Calculated properties

Compound	Space group	Method	Cell volume per atom [A^3/atom]
Mg2Pd5P2	P4/mmm, #123	HSE	15.3